DFT results

crystal & case & theory & remark & net Bader charge of the adsorbate [e] & ΔΦ$_{ads}$ [eV] & highest harmonic vibrational frequency of the adsorbate [cm⁻¹] \\
\hline
CH$_3$CHOH adsorbed on the (0001) surface of Ru precovered with 1.9 chd per nm² & 1.59 nm² cell, chd: 1,3-cyclohexadiene & rev-vdW-DF2 & - & -0.27 & 0.16 & 3426 \\
atomic O coadsorbed with 3.0 preadsorbed CHC per nm² on Rh(111) & 1.01 nm² of surface per periodic cell & rev-vdW-DF2 & - & -0.75 & 0.11 & 499 \\
SiH3 adsorbed on Si-terminated NiSi2(111) precovered with 7.8 Cl per nm² & 1.15 nm² cell & rev-vdW-DF2 & the surface itself rearranges; the layer rearranges into a higher form than its reference, and a lower one may exist & 0.29 & -0.28 & 2216 \\
adsorbed HCOO on Ir(111) with preadsorbed CO at 3.9 per nm² & 1.03 nm² of surface per periodic cell & rev-vdW-DF2 & - & -0.48 & -0.35 & 2972 \\
SiHCl$_2$/iPr-dad-covered CoSi$_2$(111) (Si-terminated, 0.7 iPr-dad/nm²) & 1.49 nm² cell, iPr-dad: 1,4-diisopropyl-1,4-diazabutadiene & rev-vdW-DF2 & - & -0.21 & 0.43 & 2093 \\
Mo(CH2CHCH2)Cp(CO)2 adsorbed on Mo(110) precovered with 9.1 NH per nm² & 1.75 nm² cell & rev-vdW-DF2 & the layer has a lower arrangement that the search missed & -2.74 & -0.08 & 3161 \\